Calculated properties

According to transition-state theory on optB88-vdW//r²SCAN+rVV10, the reaction RuO4 → RuO3* + O* at a full inhibitor layer of diethyl sulfide (bound by Et2S → C2H5S* + C2H5*; 2.2 per nm²), less one molecule per cell, on clean (100)-oriented TiN surface (supercell area 1.78 nm², p_gas = 10 Pa) (remark: not checked against measurements; from a constrained structure, not a true saddle; no saddle was found; with estimated vibrations) has a base-10 logarithm of the reactive sticking coefficient, 250 °C of 0.0.
According to transition-state theory on ωB97M-V//r²SCAN+rVV10, (cyclopentadienyl)tris(dimethylamido)hafnium adsorbed on a full inhibitor layer of (dimethylamino)dimethyl(octyl)silane (bound by SiMe2(nOct)(NMe2) + H* → SiC10H23* + C2H7N; 2.8 per nm²) on non-crystalline SiO2 with 4.1 surface OH groups per square nanometer (supercell area 1.45 nm², p_gas = 10 Pa) (remark: not checked against measurements; one patch of a glass that a learned potential made; the slab has a lower form; with estimated vibrations) has a lg θ_eq for molecular adsorption at 250 °C, with no reactions considered of -4.2.
At the transition-state theory on optB88-vdW//r²SCAN+rVV10 level, the reaction SiH2(NEt2)2 → SiH(NEt2)2* + H* (SiH2(NEt2)2 = bis(diethylamino)silane) at a full inhibitor layer of butanethiol (bound by BuSH → C4H9S* + ½ H2; 6.1 per nm²) on bare Cu(111) (1.48 nm² cell, gas at 10 Pa) (remark: not checked against measurements; a surface atom is drawn up, over an unknown barrier; from a constrained structure, not a true saddle; its electronic state is in doubt; with estimated vibrations) shows a log10 of the first-order rate constant for reaction of the adsorbed species, in s⁻¹, at 250 °C of -20.2.
According to optB88-vdW//r²SCAN+rVV10, the reaction Ru(tmm)(CO)3 → C7H5O3Ru* + H* (by C-H scission; Ru(tmm)(CO)3 = tricarbonyl(trimethylenemethane)ruthenium) at a full inhibitor layer of (3-aminopropyl)triethoxysilane (bound by APTES → SiC9H22NO3* + ½ H2; 1.3 per nm²) on bare Ru(0001) (1.57 nm² cell) (remark: not checked against measurements) has an E_TS relative to the separated reactants of -0.05 eV, an E_a from the adsorbed state of 0.70 eV, a ΔE_TS, inhibited minus uninhibited surface, each at its best site of 2.68 eV and a reaction energy to the adsorbed products, relative to the separated reactants of -0.71 eV.
According to rev-vdW-DF2//r²SCAN+rVV10, MoO2Cl2 adsorbed on a full inhibitor layer of hexanethiol (bound by HexSH → C6H13S* + ½ H2; 5.9 per nm²) on bare molybdenum(110) (A = 1.54 nm² per cell) (remark: not checked against measurements; it binds more strongly between the inhibitors) has an adsorption energy for molecular (undissociated) adsorption, negative if favorable of -0.57 eV.
At the transition-state theory on optB88-vdW//r²SCAN+rVV10 level, the reaction N-H* + Mo(PhEt)2 → N-Mo(PhEt)(PhEt·H)* (Mo(PhEt)2 = bis(ethylbenzene)molybdenum) on β-Si3N4(0001) with mixed OH/NH termination (6.0 and 6.0 groups per nm², respectively) (supercell area 1.50 nm², p_gas = 10 Pa) (remark: r2SCAN+rVV10 missed its lab check on sticking probabilities; a lower path may exist; a structure isn't fully relaxed; its electronic state is in doubt; the slab has a lower form; with estimated vibrations) shows a log10 of the first-order rate constant for reaction of the adsorbed species, in s⁻¹, at 250 °C of -33.0.
At the transition-state theory on HSE06-D3(BJ)//r²SCAN+rVV10 level, the reaction O-H* + Ru(cymene)(chd) → O-Ru(cymene)(chd·H)* (Ru(cymene)(chd) = (1,3-cyclohexadiene)(p-cymene)ruthenium) on hydroxylated (-111) surface of monoclinic ZrO2, with 4.5 bridging OH groups per nm² (supercell area 1.33 nm², p_gas = 10 Pa) (remark: r2SCAN+rVV10 missed its lab check on sticking probabilities; a lower path may exist; the product can fall back, so it assumes a further step that takes 1 s; the saddle may be that of another motion; with estimated vibrations) shows a log₁₀ of the net reaction rate per surface site (s⁻¹) at 150 °C, side reactions ignored of -13.8, a log₁₀ of the net reaction rate per surface site (s⁻¹) at 250 °C, side reactions ignored of -12.8, a log₁₀ of the net reaction rate per surface site (s⁻¹) at 350 °C, side reactions ignored of -13.2 and a log₁₀ of the net reaction rate per surface site (s⁻¹) at 450 °C, side reactions ignored of -13.4.
According to HSE06-D3(BJ)//r²SCAN+rVV10, (cyclopentadienyl)tris(dimethylamido)hafnium adsorbed on Si(100)-(2×1) surface with one OH and one H per dimer and all OH groups aligned on one side of the row (A = 1.18 nm² per cell) (remark: not checked against measurements) has an adsorption energy for molecular (undissociated) adsorption, negative if favorable of -1.05 eV.
At the transition-state theory on optB88-vdW//r²SCAN+rVV10 level, tetrakis(dimethylamido)hafnium adsorbed on a full inhibitor layer of aniline (bound by aniline → C6H6N* + ½ H2; 2.7 per nm²), less one molecule per cell, on bare tungsten(110) (supercell area 1.48 nm², p_gas = 10 Pa) (remark: not checked against measurements; with estimated vibrations) shows a lg θ_eq for molecular adsorption at 250 °C, with no reactions considered of -4.8.
According to transition-state theory on rev-vdW-DF2//r²SCAN+rVV10, the reaction [C4H9O3P]H* + Ru(EtCp)2 → [C4H9O3P]Ru(EtCp)* + EtCpH (Ru(EtCp)2 = bis(ethylcyclopentadienyl)ruthenium) at a full inhibitor layer of butylphosphonic acid (bound by BuPO3H2 + OH* → PC4H10O3* + H2O; 3.4 per nm²) on amorphous MoO3 surface bearing 4.1 OH groups per square nanometer, a model of the native oxide on Mo metal (supercell area 1.46 nm², p_gas = 10 Pa) (remark: not checked against measurements; a structure isn't fully relaxed; its electronic state is in doubt; may be too low, as electrons probably enter the slab's coarsely sampled conduction band; one patch of a glass that a learned potential made; with estimated vibrations) has a log10 of the back-reaction rate constant in s⁻¹ at 250 °C of 3.6, an E_a for desorption of the gaseous product (Arrhenius, 250 °C) of 1.44 eV and a 250 °C desorption rate constant of the gaseous product, as log10(k/s⁻¹) of 4.4.
At the rev-vdW-DF2//r²SCAN+rVV10 level, MoCl5 adsorbed on a full inhibitor layer of 3-hexyne (bound by hexyne + H* → C6H11*; 2.7 per nm²), less one molecule per cell, on amorphous WO3 with 4.1 OH per nm² (a model of tungsten's native oxide) (1.46 nm² cell) (remark: not checked against measurements; one patch of a glass that a learned potential made) shows an adsorption energy for molecular (undissociated) adsorption, negative if favorable of -0.70 eV.
According to transition-state theory on rev-vdW-DF2//r²SCAN+rVV10, the reaction [C4H9S]* + MoO2Cl2 → Cl* + [C4H9S]MoO2Cl* at a full inhibitor layer of butanethiol (bound by BuSH + OH* → C4H9S* + H2O; 3.8 per nm²), less one molecule per cell, on hydroxylated m-HfO2(-111) (2.3 terminal OH/nm², 2.3 bridging OH/nm²) (supercell area 1.31 nm², p_gas = 10 Pa) (remark: not checked against measurements; from a constrained structure, not a true saddle; in the adsorbed product the ligand only bridges to the surface; with estimated vibrations) has a log10 of the back-reaction rate constant in s⁻¹ at 400 °C of 7.3.
According to transition-state theory on r²SCAN+rVV10 (no better than guessing on published processes), the initial uptake of HfCl4 with no inhibitor on Si(110) fully terminated by H, one per topmost Si atom, versus a-SiO2 bearing 4.1 OH nm⁻² (precursor gas at 10 Pa) (remark: this method missed its lab check on sticking probabilities; first steps on ideal surfaces, not a film's selectivity; one patch of a glass that a learned potential made; the limits are for a further step that takes 1 s or no time; the slab has a lower form; this approach missed its lab check on selectivity) has a lower limit of the log₁₀ uptake-rate ratio, H-terminated Si(110) to SiO2, at 150 °C of -26.1, a lower limit of the log₁₀ uptake-rate ratio, H-terminated Si(110) to SiO2, at 250 °C of -21.9, a lower limit of the log₁₀ uptake-rate ratio, H-terminated Si(110) to SiO2, at 350 °C of -19.0, an upper estimate of the decadic logarithm of the uptake-rate ratio of H-terminated Si(110) to SiO2 at 150 °C of -17.4, an upper estimate of the decadic logarithm of the uptake-rate ratio of H-terminated Si(110) to SiO2 at 250 °C of -14.9 and an upper estimate of the decadic logarithm of the uptake-rate ratio of H-terminated Si(110) to SiO2 at 350 °C of -13.1.
At the ωB97M-V//r²SCAN+rVV10 level, the reaction O-H* + TiCl4 → O-TiCl3* + HCl at a full inhibitor layer of acetylacetone (enol) (bound by Hacac + OH* → C5H7O2* + H2O; 2.0 per nm²) on non-crystalline TiO2 with 4.1 surface OH groups per square nanometer (A = 1.46 nm² per cell) (remark: not checked against measurements; from a constrained structure, not a true saddle; one patch of a glass that a learned potential made; the products lie above the transition state) shows an E_TS relative to the separated reactants of -0.70 eV and a ΔE_TS, inhibited minus uninhibited surface, each at its best site of 0.28 eV.
According to transition-state theory on r²SCAN+rVV10, the reaction O-H* + Ru(EtCp)2 → O-Ru(EtCp)* + EtCpH (Ru(EtCp)2 = bis(ethylcyclopentadienyl)ruthenium) at a full inhibitor layer of butylphosphonic acid (bound by BuPO3H2 + OH* → PC4H10O3* + H2O; 3.8 per nm²), less one molecule per cell, on amorphous RuO2 film on Ru(0001) bearing 3.8 OH/nm² (model of the native oxide on Ru) (supercell area 1.57 nm², p_gas = 10 Pa) (remark: not checked against measurements; from a constrained structure, not a true saddle; its electronic state is in doubt; one patch of a glass that a learned potential made; the final products' energy is unknown; the reference layer relaxed to a lower form; with estimated vibrations) has a log₁₀ of the net reaction rate per surface site (s⁻¹) at 150 °C, side reactions ignored of -56.6, a log₁₀ of the net reaction rate per surface site (s⁻¹) at 250 °C, side reactions ignored of -46.1 and a log₁₀ of the net reaction rate per surface site (s⁻¹) at 350 °C, side reactions ignored of -39.0.
According to transition-state theory on optB88-vdW//r²SCAN+rVV10, the reaction O-H* + SiMe3(NMe2) → O-SiMe3* + HNMe2 (SiMe3(NMe2) = (dimethylamino)trimethylsilane) on non-crystalline Al2O3 with 7.2 surface OH groups per square nanometer (supercell area 1.11 nm², p_gas = 10 Pa) (remark: r2SCAN+rVV10 missed its lab check on sticking probabilities; one patch of a glass that a learned potential made; the saddle may be that of another motion; the slab has a lower form) has a log10 of the back-reaction rate constant in s⁻¹ at 250 °C of -3.0.